HSE06 predicts that germanium substituting for silicon (Ge(Si)) in beta-silicon nitride (charge -2, Ge relaxed off the site, like an interstitial beside a vacancy) (remark: its small supercell probably lowers the symmetry) has an interatomic distance between Ge and the closest of the nitrogen atoms neighboring it or its unrelaxed position of 1.94 Å, a Ge–N bond-stretching force constant (closest N atom among the neighbours of Ge and of its original site) of 9.4 eV/Å², a Ge–N distance for the 2nd to 3rd nearest N atoms among the neighbors of Ge and of its initial site of 2.01 Å, a longitudinal force constant between Ge and each of the 2nd to 3rd nearest N atoms neighboring it or its starting site of 6.8 eV/Å², a distance r(Ge–N) to the 4th nearest N (counting atoms neighbouring Ge or its site before relaxation) of 3.46 Å and a longitudinal spring constant between germanium and its 4th nearest nitrogen atom among the neighbors of its relaxed and initial positions of -0.6 eV/Å².
r2SCAN on HSE06 geometries predicts that copper substituting for silicon (Cu(Si)) in 4H-silicon carbide (4H polytype, charge -1, spin 1, on the hexagonal site of Si, about C3v symmetry, nucleus: C with 3 Si at 1.84 to 1.85 Å and 1 Cu at 2.02 Å, 2.02 Å from the atom with the most spin, mean of 3 alike) (remark: not fully relaxed) has a Voronoi spin population of the atom of 0.307 electrons.
scalar-relativistic r2SCAN gives an isolated neutral Ar–Au atom pair (lowest electronic state found, spin-unrestricted) a mean-square total spin ⟨S²⟩ at a distance of 0.3 Å of 0.75, a mean-square total spin ⟨S²⟩ at a distance of 0.35 Å of 0.75, a mean-square total spin ⟨S²⟩ at a distance of 0.4 Å of 0.75, a mean-square total spin ⟨S²⟩ at a distance of 0.45 Å of 0.76, a mean-square total spin ⟨S²⟩ at a distance of 0.5 Å of 0.76 and a mean-square total spin ⟨S²⟩ at a distance of 0.6 Å of 0.75.
optB88-vdW//rev-vdW-DF2 predicts that the reaction Rh(cod)(Cp)* → Rh(cyclo[CH2CH2CHCHCH2CHCHCH])(Cp)* + H* on Rh(111) precovered with 5.1 H per nm² (1.57 nm² cell, cod: 1,5-cyclooctadiene) (remark: the same calculation in rev-vdW-DF2 missed its lab check on clean surfaces' barriers) has an activation energy from the adsorbed reactant of 0.75 eV and a change in apparent activation energy relative to the clean surface, both measured from the gas phase of 0.04 eV.